When an In vacancy decorated with 3 H atoms close to the a-Al₂O₃/bixbyite-In₂O₃(001) interface (distance to interface 1: 3.7 Å, bixbyite In₂O₃ side) is calculated with HISS (remark: one site in one model; not checked against measurements), the Eb relative to 3 free H atoms (positive if bound), at fixed charge q = +1 is 14.94 eV, the Eb relative to 3 free H atoms (positive if bound), at fixed charge q = 0 is 15.25 eV, the binding energy (positive if bound) relative to 3 free H atoms (Fermi level at the VBM of bixbyite In2O3) is 14.94 eV, the binding energy (positive if bound) relative to 3 free H atoms (Fermi level at mid-gap of bixbyite In2O3) is 15.25 eV and the binding energy (positive if bound) relative to 3 free H atoms (Fermi level at the CBM of bixbyite In2O3) is 11.55 eV.

We ran optB88-vdW//rev-vdW-DF2 on the reaction cyclo[C(CHC)CHCHCHCH]* → CHCHCHC(CH)CHC* on Rh(111) precovered with 4.0 CO per nm² (slab cell with a surface area of 1.01 nm²) (remark: the same calculation in rev-vdW-DF2 missed its lab check on clean surfaces' barriers) and found that its activation energy from the adsorbed reactant is 1.24 eV, its reverse activation barrier from the adsorbed product is 0.50 eV and its ΔEa,app (covered − clean), with gas-phase reference states is -0.24 eV.

When F on O's site next to interstitial H in HfZrO4 in Pc (polar orthorhombic phase, Hf and Zr in alternate (001) planes, charge -2, on the O site with 2 Zr at 2.04 to 2.16 Å and 1 Hf at 2.13 Å) is calculated with DFT-r2SCAN (remark: such values missed their lab check), the O 1s EB(defective) − EB(pristine) in the initial-state picture for an atom 3.2 Å from the defect centre is -0.51 eV, the O 1s EB(defective) − EB(pristine) in the initial-state picture for an atom 3.3 Å from the defect centre is -0.17 eV, the O 1s EB(defective) − EB(pristine) in the initial-state picture for an atom 3.4 Å from the defect centre is -0.66 eV, the O 1s EB(defective) − EB(pristine) in the initial-state picture for an atom 3.6 Å from the defect centre is -0.28 eV, the O 1s EB(defective) − EB(pristine) in the initial-state picture for an atom 4.8 Å from the defect centre is -0.55 eV and the O 1s EB(defective) − EB(pristine) in the initial-state picture for an atom 5.0 Å from the defect centre is -0.43 eV.

We ran DFT-r2SCAN on interstitial H neighboring Pd at a substitutional site (Hᵢ–Pd_Si) in diamond cubic elemental silicon (defect charge of +1) (remark: such values missed their lab check; one k-point can split like atoms by about 0.3 eV; the frozen core may make Si's shifts 10 to 20% too large) and found that its Si 2p EB(defective) − EB(pristine) in the initial-state picture for an atom 1.9 Å from the defect centre is 0.61 eV, its ΔEB(Si 2p) relative to the perfect crystal (initial state, mean of 2 atoms 2.5 Å from the defect centre) is 0.67 eV, its Si 2p binding energy shift from the defect-free crystal in the initial-state approximation, for one atom 3.2 Å from the defect centre (lower value of 2 site types at this distance) is 0.13 eV, its initial-state Si 2p core-level shift (CLS, binding-energy scale) from pristine bulk for one atom in the shell 3.2 Å from the defect center, higher in value of the shell's 2 site classes is 0.22 eV, its ΔEB(Si 2p) relative to the perfect crystal (initial state, mean of 4 atoms 3.5 Å from the defect centre) is 0.35 eV and its ΔEB(Si 2p) relative to the perfect crystal (initial state, mean of 2 atoms 3.8 Å from the defect centre) is 0.24 eV.

We ran PBE0-D3(BJ)//ωB97X-D3(BJ) on the gas-phase silylation Ti(CH3)Cl3 + Si2H6 → Ti(SiH3)Cl3 + SiH3CH3 (remark: not checked against measurements; a lower saddle may exist) and found that its activation enthalpy ΔH‡ at 298 K for the singlet pathway from isolated reactants is 126.1 kJ mol⁻¹.

When an In atom (bonded to 6 O; 3.07 Å from the defect) at interstitial H (charge +1; as a hydroxyl; nearest metals Ga at 2.4 Å, In at 2.6 Å, In at 2.9 Å, In at 2.9 Å and In at 3.1 Å) in amorphous 3:2:1 indium-gallium-zinc oxide is calculated with DFT-r2SCAN (remark: not checked against measurements; a learned potential made the glass; includes a lasting rearrangement of the glass; without the cell's charged background, about 0.2 eV higher per unit of positive charge; with the core hole its sign may differ), the initial-state In 1s core-level binding energy shift relative to the In average in the defect-free film is 0.02 eV and the In 1s binding energy shift in the initial-state approximation, relative to the same atom without the defect is 0.13 eV.

We ran PBEsol on r2SCAN geometries on an extra Ru atom in amorphous Ta2O5 (mean over cells' lowest sites) (remark: not checked against measurements; a learned potential made the glass; charge or spin leaves the guest in some cells; this method may prefer other sites; inside a band) and found that its (0/-) defect level above the top of the valence band is 3.46 eV.

When an O atom (bonded to 3 Zn; to 4 Zn without the defect; 1.79 Å from the defect) at an O vacancy (charge +2; the missing O was bonded to 1 Ga and 2 Zn; nearest metals Zn at 1.9 Å, Ga at 2.1 Å, Zn at 2.6 Å, Zn at 2.8 Å and Zn at 3.3 Å) in InGaZnO₄ with an amorphous structure is calculated with DFT-r2SCAN (remark: such values missed their lab check; a learned potential made the glass), the ¹⁷O C_Q is 3.61 MHz and the ηQ is 0.48.